DFT results

shorted capacitor of monoclinic (P21/c) ZrO2 (001) between Ti-ended TiN(111) electrodes, 8 cation planes thick, clamped to the polar phase's lattice, twofold axis a along the polar phase's long axis, rock-salt TiN strained to fit the film, abrupt single-domain model by RPBE on r2SCAN+rVV10 geometries (remark: not checked against measurements) => energy relative to the same capacitor with a polar film -68 meV per formula unit, part of the energy relative to the polar capacitor that comes from the two interfaces and the field 0.03 J/m²